Simulation summary

Calculations on LaTe$_{2}$ (Pma2) with r²SCAN+rVV10 yield a barycentre of the filled part of the Te 5p band referenced to the Fermi energy of -3.05 eV.
With r²SCAN+U+rVV10, we obtain for Co(SO4)2 (C2/m) an occupation n_3d per Co atom of 7.0, a cobalt 3d band centre (filled states only, valence band top at zero) of -3.43 eV, an occupation n_3p per S atom of 1.2, a sulfur 3p band centre (filled states only, valence band top at zero) of -6.00 eV, an occupation n_2p per O atom of 4.7 and an oxygen 2p band centre (filled states only, valence band top at zero) of -2.97 eV.